DFT results

compound; space group; functional; formation energy [eV per atom]
MgSiSb2; Cm, No. 8; BEEF-vdW; 0.01